At the DFT (r2SCAN) level, intermetallic BaCuZn (space group C2/m) shows an unscreened Drude ħω_p of 3.41 eV, a smallest principal Drude plasma energy ħω_p of 2.32 eV, an energy of the lowest plasmon mode of 9.13 eV, a localized surface plasmon resonance quality factor −ε<sub>1</sub>/ε<sub>2</sub> at 633 nm of 0.59, a solar absorptivity of the opaque material of 38 % and a luminous transmittance of a 10 nm thick film of 39 %.

According to DFT (r2SCAN), intermetallic CaAu<sub>9</sub>Bi<sub>2</sub> (space group P6<sub>3</sub>/mmc) has a Bi quadrupolar coupling constant C<sub>Q</sub> (absolute value) of 47.4 MHz and a highest nuclear quadrupole resonance frequency of bismuth of 7.90 MHz.